Computed values

tetragonal hafnium zirconium nitride (HfZr2N3) (#139), (110)-oriented surface, 4.6 Å thick film by rev-vdW-DF2 (remark: doubtful: it includes the strain energy of another functional's geometry) -> surface energy 1.82 J/m2
(110)-oriented tetragonal Ru-Cu-Al compound RuCuAl2 surface (#123), 10.7 Å thick film by MACE-MPA-0 (machine-learned potential) -> surface energy 1.60 J/m2